Formula, Case, Theory, Remark, Result
AlH2(CH3)* decomposition to AlH2* + CH3* on an Al-terminated γ-TiAl(110) slab, -, RPBE//rev-vdW-DF2, this method puts whole depositions too far uphill, reaction energy at infinite separation of the adsorbed species 0.45 eV
the reaction MoO2Cl2* + SiI3* → MoO2Cl* + SiClI3* on Si-terminated Mo3Si(110), -, RPBE//rev-vdW-DF2, this method puts whole depositions too far uphill, reaction energy at infinite separation of the adsorbed species -0.26 eV
the reaction SiBrCl* → SiCl* + Br* on Si/Ti-terminated C54-TiSi2(131) (axes a < b < c), -, rev-vdW-DF2, not checked against measurements, reaction energy at infinite separation of the adsorbed species -0.15 eV
the reaction CH3C(C)CH3* → CH3C(C)CH2* + H* on Mo/N-terminated β-Mo2N(001), -, optB88-vdW//rev-vdW-DF2, not checked against measurements, reaction energy at infinite separation of the adsorbed species -0.02 eV
the reaction SiH2N(C(CH3)(NCH3))(CH3)* → Me-amd* + SiH2* on Ru(0001), "Me-amd: N,N'-dimethylacetamidinate", r²SCAN+rVV10//rev-vdW-DF2, not checked against measurements, reaction energy at infinite separation of the adsorbed species -0.17 eV
ring opening of adsorbed cyclo[CCCHCHCHCH] to CHCHCHCHCC* on Mo(111), -, RPBE//rev-vdW-DF2, not checked against measurements, reaction energy at infinite separation of the adsorbed species -0.24 eV
"hydrogenated amorphous silicon, with 10% H (modelled as H12Si108)", "reaction Si-Si + H2O → Si-OH + H-Si of one molecule with one Si-Si bond, at one 2.43 Å bond picked for a low transition state and for a low product, with the attacked Si bonded to 4 Si, and the leaving Si to 4 Si at angles of 62°, 91° and 119° to the bond", rev-vdW-DF2 on r²SCAN+rVV10 geometries, the same calculation in r2SCAN+rVV10 missed its lab check on reaction energies; a learned potential made the glass; some cells of the glass have a lower form, "energy of reaction from the separated gas molecule and glass, negative when energetically favored -1.67 eV"
reaction iPr-amd* → CH3CH(CH3)NC(CH3)NC(CH3)CH3* + H* on Co/Si-terminated CoSi(100), "iPr-amd: N,N'-diisopropylacetamidinate", rev-vdW-DF2, not checked against measurements, reaction energy at infinite separation of the adsorbed species 0.29 eV
reaction Ni(CH3N(CH2)CH2CH(CH3)O)* → Ni* + CH3N(CH2)CH2CH(CH3)O* on Ni-terminated δ-Ni2Si(100) (axes b < a < c), -, rev-vdW-DF2, this method puts whole depositions too far uphill, reaction energy at infinite separation of the adsorbed species -0.24 eV
reaction Ta(N(CH3)2)3(NH2)* + H* → Ta(N(CH3)2)2(NH2)* + HN(CH3)2* on N-terminated ε-TaN(10-11), -, RPBE//rev-vdW-DF2, this method puts whole depositions too far uphill, reaction energy at infinite separation of the adsorbed species -0.21 eV
decomposition of chemisorbed or physisorbed AlHF2 to surface-bound AlHF and F on Al/Ir-terminated IrAl(110), -, optB88-vdW//rev-vdW-DF2, this method puts whole depositions too far uphill; a bond is so stretched that an adsorbate may be little more than its pieces, reaction energy at infinite separation of the adsorbed species 1.00 eV
surface reaction CH* → C* + H* over the Al-terminated (110) plane of Al3Ta, -, rev-vdW-DF2, not checked against measurements, reaction energy at infinite separation of the adsorbed species 1.21 eV